Simulation summary

1. adsorbed Al(C$_{2}$H$_{5}$)$_{2}$ on Al-terminated NiAl(100): r2SCAN+rVV10//rev-vdW-DF2 (remark: the same calculation in rev-vdW-DF2 missed its lab check) reaction energy of formation from solid aluminum, gaseous CH$_{4}$ and gaseous H$_{2}$ 1.63 eV
2. a W vacancy near the interface of amorphous HfO2 on monolayer WSe2, 3.2 Å into the monolayer WSe2 from interface 2, at a site bonded to 6 Se, Fermi level at the VBM of monolayer WSe2, against bcc W: r2SCAN+rVV10 (remark: one site in one model; not checked against measurements) formation energy (q = +1) 5.40 eV, formation energy (q = 0) 5.17 eV
3. NH$_{2}$NH adsorbed on Ru(0001) with a precoverage of 5.9 CH$_{3}$ nm⁻², in-plane cell area 1.02 nm²: optB88-vdW//rev-vdW-DF2 (remark: the same calculation in rev-vdW-DF2 missed its lab check on clean surfaces) formation energy with NH$_{3}$(g) and H$_{2}$(g) as reference states 0.44 eV, change in adsorbate binding energy from the clean surface (positive = weakened, negative = strengthened) 0.37 eV
4. interstitial H near the interface of orthorhombic HfO2(100) on amorphous SiO2, 6.4 Å into the amorphous SiO2 from interface 1, bonded to 1 O at charge +1, bonded to 1 Si at charge -1, Fermi level at the VBM of orthorhombic HfO2, against H2 molecules: hybrid DFT (HSE06) (remark: one site in one model; not checked against measurements) formation energy (q = +1) -2.44 eV
5. interstitial H near the interface of HfO2/SiO2 on Si0.75Ge0.25(001) strained to Si, 0.1 Å into the Si0.75Ge0.25 from interface 1, the upper (001) face of Si0.75Ge0.25 against SiO2, bonded to 1 Ge + 1 Si at charge +1, bonded to 1 Si at charge -1, Fermi level at the VBM of Si0.75Ge0.25, against H2 molecules: DFT (r2SCAN) (remark: one site in one model; not checked against measurements) formation energy (q = +1) 0.64 eV, formation energy (q = 0) 0.89 eV, formation energy (q = -1) 1.36 eV
6. interstitial H near the a-La$_{2}$O$_{3}$/a-SiO$_{2}$ interface, depth 1.6 Å in a-La$_{2}$O$_{3}$ from interface 1, q = +1: 1 La and 1 O neighbours, q = -1: 3 La neighbours, E$_{F}$ = E$_{VBM}$(a-La$_{2}$O$_{3}$), referenced to gas-phase H$_{2}$: HISS (remark: one site in one model; its depth differs with its charge; not checked against measurements) formation energy (q = +1) -3.56 eV
7. interstitial O near the interface of Al2O3 on Ge(001), 6.7 Å into the Ge from interface 2, the lower (001) face of Ge against Al2O3, bonded to 2 Ge at charge 0, Fermi level at the VBM of Ge, against O2 molecules: HISS (remark: one site in one model; not converged with the cell's size; not checked against measurements) formation energy (q = 0) -1.57 eV
8. oxygen interstitial defect in a-In-Zn-O, In/Zn = 1/3, averaged over sites, E$_{F}$ = CBM, ½O$_{2}$ reference: HSE06 (relaxed in HSE06) (remark: a learned potential made the glass; not checked against measurements, and a related check on crystals missed) defect formation energy, q = -2 -0.35 eV
9. Si on Al's site near the interface of amorphous Al2O3 on amorphous SiO2, 4.9 Å into the amorphous Al2O3 from interface 2, at a site bonded to 5 O, Fermi level at the VBM of amorphous Al2O3, against Si and fcc Al: HISS (remark: one site in one model; includes a wider rearrangement of the stack; a hybrid's energy for a metal is a doubtful reference; not checked against measurements) formation energy (q = +1) -2.15 eV, formation energy (q = 0) 3.81 eV
10. interstitial C close to the interfaces between SiO$_{2}$ and both polar basal faces of 4H-SiC (model 3), 3.6 Å into the 4H-SiC from interface 2, the C face, (000-1), of 4H-SiC against SiO2, bonded to 1 C + 3 Si at charge +2, bonded to 1 C + 3 Si at charge -2, Fermi level at the VBM of 4H-SiC, against graphite: hybrid DFT (HSE06) (remark: one site in one model; includes a wider rearrangement of the stack; its depth differs with its charge; not checked against measurements) formation energy (q = -1) 7.57 eV
11. AlCpI adsorbed on Al/Cu-terminated η2-CuAl(001) (axes b < c < a): r2SCAN+rVV10//rev-vdW-DF2 (remark: the same calculation in rev-vdW-DF2 missed its lab check; an adsorbate has partly split) ΔE$_{f}$ [Al(s), CH$_{4}$(g), HI(g), H$_{2}$(g) reference] 4.13 eV
12. silicon vacancy near the interface of HfO$_{2}$/SiO$_{2}$ on Si$_{0.5}$Ge$_{0.5}$(001) coherently strained to Si, 7.4 Å into the Si0.5Ge0.5 from interface 1, the upper (001) face of Si0.5Ge0.5 against SiO2, at a site bonded to 4 Si, Fermi level at the VBM of Si0.5Ge0.5, against Si: hybrid DFT (HSE06) (remark: one site in one model; a nearby site is lower; a lower state of another sort isn't counted; not converged with the cell's size; not checked against measurements) formation energy (q = -1) 3.93 eV